Computed values

We ran r²SCAN on a slab model of the (100) surface of Ti2ZnAl3 (about 8 Å thick, orientation given in the ordered crystal's axes, with gallium in place of the outermost aluminum) and found that its density of states within about 0.2 eV of the Fermi level is 0.550 states/eV per atom. We ran PBEsol on Hg3Zn2SeTe4 [Imm2] (remark: without LO-TO splitting) and found that its highest zone-center phonon frequency is 185 cm-1. When the (11-20) surface of Mo4GaGeC2 [P-6m2] (6.2 Å film) is calculated with r²SCAN, the density of states within about 0.2 eV of the Fermi level is 0.687 states/eV per atom. We ran PBEsol on Nb replacing Si (NbSi) in chalcopyrite CdSiAs2 (1/8 substitution) (remark: doubtful) and found that its net spin moment of the cell is 1 μB and its largest spin moment on one atom is 0.603 μB. We ran PET-OMat-S (machine-learned potential) on MgPt2In [I4/mmm] and found that its bulk modulus is 135 GPa. We ran HSE06 on Ag2CdGeSe3Te [#8] and found that its lattice constant a is 8.586 Å, its lattice constant b is 8.428 Å, its lattice constant c is 7.494 Å, its density is 5.670 g/cm³, its mean distance to the nearest neighbour is 2.516 Å and its β of the conventional cell is 124.2 °. We ran r2SCAN+rVV10 on RbAgC2(110) [#123] (slab thickness = 18.9 Å) and found that its surface energy is 0.23 J/m2. We ran LDA on the (11-20) surface of RbCdInCl6 [P312] (6.7 Å film) (remark: doubtful: it includes the strain energy of another functional's geometry) and found that its surface energy is 0.24 J/m2.